Simulation summary

SrMgPtGe2 in #119 | DFT (r2SCAN) | shear modulus: 48.3 GPa | Young's modulus: 120 GPa | Poisson ratio: 0.25 | density: 7.33 g/cm³ | hydrostatic bulk modulus: 78.8 GPa | universal anisotropy index: 0.11
SrNi2V2O8 in #110 | r²SCAN+U | mean Bader charge (Sr): 1.69 e | mean Bader charge (Ni): 1.39 e | mean Bader charge (V): 2.26 e | mean Bader charge (O): -1.13 e
Li3Y2MnS6 in #2 | DFT (r2SCAN) | energy of formation: -1.76 eV/atom
BaPdAgSn2 in I-4m2 | DFT (r2SCAN) | resistivity times mean free path along worst axis: 16.5 ×10⁻¹⁶ Ω m²